cubic Al2NiLi (No. 225) by PBEsol → volume 12.4 Å³/atom
Co2Cu3Al2 (R3m), -1% biaxial strain in the (0001) plane by PET-OMat-S (machine-learned potential) → volume 12.2 Å³/atom
monoclinic V3Ti4N7 (No. 12), [100] axis strained uniaxially by +1% by r2SCAN → volume 9.2 Å³/atom
tetragonal SnHf3O8 (No. 121) by HSEsol → computed smallest direct gap 5.235 eV
zincblende barium monosulfide by PBEsol → static permittivity 6.6; vs measured: BaS (Fm-3m): static permittivity 11.3
rhombohedral AlInS3 (No. 161), [11-20], [0001] shear strain component = +1.5% by PET-OMAD-S (machine-learned potential) → energy relative to the unstrained cell 0.463 meV/atom, shear stress 0.511 GPa
hexagonal Zn3Ag (No. 187), (0001)-plane biaxial strain: +3.6%, cell clamped out of plane by optB88-vdW (remark: doubtful) → density of states within about 0.2 eV of the Fermi level 0.253 states/eV per atom, mean Fermi velocity 11.19 10⁵ m/s, energy relative to the unstrained cell 18.16 meV/atom
rhombohedral ordered Ta0.4Nb0.6N (No. 166) by PBE → density of states within about 0.2 eV of the Fermi level 0.462 states/eV per atom